Calculated properties

GeBiSbSe4 (I-4m2)
functional: DFT (r2SCAN)
ΔEf: -0.18 eV per atom

Mo7CrN8 (molybdenum chromium nitride) (P3m1)
functional: SevenNet-l3i5 (machine-learned potential)
ΔEf: -0.43 eV per atom